Within DFT (PBEsol), Ti2Si2O7 (C2/m) is found to have a d_min(Ti–first shell) of 2.016 angstrom and a first-shell Ti bond distance (max.) of 2.098 angstrom.

Within r2SCAN meta-GGA, ZrTi3O8 (Pm) is found to have a d_min(Ti–first shell) of 1.875 angstrom and a first-shell Ti bond distance (max.) of 2.059 angstrom.

Within DFT (PBEsol), Ti3Se4 (C2/m) is found to have a d_min(Ti–first shell) of 2.515 angstrom and a first-shell Ti bond distance (max.) of 2.716 angstrom.

Within r2SCAN meta-GGA, Ba2SrTi3O9 (Cm) is found to have a d_min(Ti–first shell) of 1.884 angstrom and a first-shell Ti bond distance (max.) of 2.126 angstrom.

Within r²SCAN+D3(BJ), TiSn3SSe7 (Pm) is found to have a d_min(Ti–first shell) of 2.406 angstrom and a first-shell Ti bond distance (max.) of 2.687 angstrom.

Within HSE06+D3, ZrTiS4 (P2/m) is found to have a d_min(Ti–first shell) of 2.425 angstrom and a first-shell Ti bond distance (max.) of 2.437 angstrom.

Within r²SCAN+rVV10, Ti4PtS10 (C2/m) is found to have a d_min(Ti–first shell) of 2.411 angstrom and a first-shell Ti bond distance (max.) of 2.434 angstrom.

Within DFT (PBEsol), Hf2ZrTiO8 (Pm) is found to have a d_min(Ti–first shell) of 1.799 angstrom and a first-shell Ti bond distance (max.) of 2.011 angstrom.